Simulation summary

We ran HSE06 on a C dangling bond (backed by three Si, a C adatom over a second-layer C) with added NH2 near the interface of SiO2 on the polar faces of 4H-SiC (depth 0.4 Å from interface 1 into amorphous SiO₂, 4H-SiC Si face (0001)) (remark: one site in one model; the passivant also bonds to other atoms; the defect moves or rebonds away from this site; this method missed its lab check) and found that its isotropic C-13 hyperfine coupling of the atom with the largest spin density, charge state +1 is 218.4 MHz.